Calculated properties

thermal ALD of Ni2Al3 on Al-terminated Ni2Al3(10-11) from Ni(CH2CHCH2)Cp, then AlH(CH3)2, doses: 10 Pa for 2 s then 100 Pa for 10 s, with 5 s purges; a mean-field microkinetic model on RPBE//rev-vdW-DF2 (worse than guessing on published processes) (remark: this model missed its lab check; growth from the precursor alone may be false; the model has no sink for the precursor's carbon, so any that stays limits growth; the cycles deposit an excess of the co-reactant's metal, with solid Al4C3 favoured; the co-reactant alone keeps depositing its own metal; not yet steady); net GPC (Al, 200 °C) 40000 atoms/nm²; net GPC (Ni, 200 °C) 0.00 atoms/nm²
Zr–N bond-breaking step in wet etching of surface-oxidized zirconium nitride by aqueous H2O2 (ZrF3-NHZr(OH)3 cluster, no O–O scission), 3 added explicit waters, c(etchant) = 1 mol/L, via initial addition of the new group to the metal; ωB97M-V/SMD//B3LYP-D4 (remark: this method missed its lab check; includes the metal's uptake of water; the metal may hold too few waters; forms with a further bridge, which can be much lower, were left out); relative free energy of the product complex (PC) at 25 °C, with the sum of the isolated reactants set to zero -239.2 kJ/mol